Calculations on a surface Ta atom (bonded to 5 N, and to N of the adsorbate; 0.6 Å below the adsorbate-free surface's top heavy atom) beside intact adsorbed NH3 on clean, distorted cubic TaN(100) surface (coverage 0.65 per nm²) with r2SCAN+rVV10 (remark: the thin slab distorts; the surface is metastable, as it has a lower form) yield a shortest bond length Ta-N of 2.21 Å, a longest bond length Ta-N of 2.27 Å and a bond length Ta-N (to the adsorbate) of 2.27 Å.